Simulation summary

Compound & Symmetry & Case & Method & Remark & Result \\
\hline
B2 ScCu & Pm-3m & (100) surface & r2SCAN+rVV10 & - & surface formation energy 1.93 J m⁻² \\
NaMn3Br8 & C2/m & - & r2SCAN+U+rVV10 & - & cell volume per atom 27.0 A^3/atom \\
ilmenite-type CuVO3 & R-3 & start: r²SCAN, carriers: electrons & G₀W₀@r2SCAN, with spin-orbit coupling where it matters, averaged at 300 K, over all directions & - & average electron effective mass me* from G0W0 3.38 mₑ \\
monoclinic Bi2OF4 & C2/c & - & r²SCAN & - & formation energy per atom -2.35 eV atom⁻¹ \\
YPtAs & P63/mmc & - & rev-vdW-DF2 & - & calculated band gap Eg 0.00 eV \\
orthorhombic Cu2CdSiTe2S2 & Fmm2 & (0 0 1) facet & r2SCAN+rVV10 & - & surface formation energy 0.48 J m⁻² \\
cubic RbMgBO3 & P213 & - & HSE06 & - & cell volume per atom 14.0 A^3/atom \\
trigonal NdPdCl & P-3m1 & - & r2SCAN+rVV10 & - & formation energy per atom -1.57 eV atom⁻¹ \\
cubic Ba6ZrO8 & Fm-3m & - & r2SCAN with the gap of HSE06, with independent particles & - & largest principal value of the long-wavelength refractive index n∞ 1.88; single-oscillator energy E0 9.1 eV \\
orthorhombic NaTlS3 & Cmc21 & (1 0 0) facet & r2SCAN+rVV10 & - & surface formation energy 0.22 J m⁻² \\
tetragonal MgBeSn2P4 & I-4 & (1 1 6) facet & r²SCAN & may be polar & surface formation energy 0.93 J m⁻² \\
orthorhombic Y2RhSi & Amm2 & - & r2SCAN with the coupling to phonons & - & Sommerfeld constant from r2SCAN with any spin-orbit coupling correction included 7.80 mJ/(mol K²) \\